{"formula": "Sr3In2Ga4", "sg": "C2/m", "xc": "DFT-r2SCAN", "principal EFG component V_zz at the In site [×10²¹ V/m²]": 5.17, "quadrupole asymmetry parameter for indium": 0.74, "abs(C_Q) for In [MHz]": 96.5, "highest NQR transition frequency for In [MHz]": 15.3}
{"formula": "C12H2AgCl2N4", "sg": "P2/c", "xc": "r2SCAN+rVV10", "principal EFG component V_zz at the Cl site [×10²¹ V/m²]": 35.9, "quadrupole asymmetry parameter for chlorine": 0.13, "abs(C_Q) for Cl [MHz]": 71.0, "highest NQR transition frequency for Cl [MHz]": 35.6}
{"formula": "triclinic Cd2Fe(PO4)2", "sg": "P-1, no. 2", "xc": "r2SCAN+U", "principal EFG component V_zz at the Cd site [×10²¹ V/m²]": 5.74, "quadrupole asymmetry parameter for cadmium": 0.95, "principal EFG component V_zz at the Fe site [×10²¹ V/m²]": -3.06, "quadrupole asymmetry parameter for iron": 0.89, "principal EFG component V_zz at the P site [×10²¹ V/m²]": -1.76, "quadrupole asymmetry parameter for phosphorus": 0.42}
{"formula": "rhombohedral RbLi2YCl6", "sg": "R-3, no. 148", "xc": "r2SCAN+rVV10", "principal EFG component V_zz at the Rb site [×10²¹ V/m²]": -4.27, "quadrupole asymmetry parameter for rubidium": 0.00, "abs(C_Q) for Rb [MHz]": 13.8, "highest NQR transition frequency for Rb [MHz]": 6.89, "principal EFG component V_zz at the Li site [×10²¹ V/m²]": 0.00, "principal EFG component V_zz at the Y site [×10²¹ V/m²]": 2.22}